Computed values

At the r2SCAN ΔSCF on r2SCAN+rVV10 geometries level, a surface O atom (bonded to Si, and to Hf of the adsorbate; 0.3 Å below the adsorbate-free surface's top heavy atom) beside the adsorbed product of the step O-Hf(NEt2)3* → O-Hf(NHEt)(NEt2)2* + CH2=CH2 (earlier: Hf(NEt2)4 binds at O-H and loses NEt2 as HNEt2) on α-cristobalite SiO2(101) slab with single (Q3) silanols at a coverage of 4.9 nm⁻² (adsorbed at an areal density of 0.61/nm²) (remark: its lab check passed, but had no case like this; the product may have lower forms) shows an E_B(O 1s) (adsorbate-free surface E_vac = 0, calibrated to one experimental line) of 536.33 eV, an O 1s core-level shift with respect to the substrate line of -1.64 eV, an initial-state term of ΔE_B(O 1s) relative to the substrate line of -0.95 eV and a final-state relaxation term in BE(O 1s) − BE(substrate O 1s) of -0.69 eV.
According to HSE06 ΔSCF on r2SCAN+rVV10 geometries, a surface O atom (bonded to 3 Al; accepting an H bond from O; 2.9 Å below the adsorbate-free surface's top heavy atom) beside intact adsorbed SiHCl3 on amorphous Al2O3 with 7.2 OH groups/nm² (adsorbed at an areal density of 0.90/nm²) (remark: its lab check passed, but had no case like this; one small patch, and a learned potential made the glass; the surface is metastable, as it has a lower form; at best metastable, as a reacted form is lower; a bond of the surface opens) has an E_B(O 1s) (adsorbate-free surface E_vac = 0, calibrated to one experimental line) of 535.99 eV and an O 1s core-level shift with respect to the substrate line of 0.00 eV.
According to PBEsol ΔSCF on r2SCAN+rVV10 geometries, a surface O atom (bonded to 2 H and Hf; donating an H bond to O; 0.4 Å above the adsorbate-free surface's top heavy atom) beside reacted HCOOH (split into CHO2 (on Hf) and H (on O)) on hydroxylated (-111) face of monoclinic-phase HfO2 bearing 2.3 terminal and 2.3 bridging OH groups per square nanometer (adsorbed at an areal density of 0.76/nm²) (remark: its lab check passed, but had no case like this; other products may be lower) has an E_B(O 1s) (adsorbate-free surface E_vac = 0, calibrated to one experimental line) of 538.36 eV and an O 1s core-level shift with respect to the substrate line of 3.02 eV.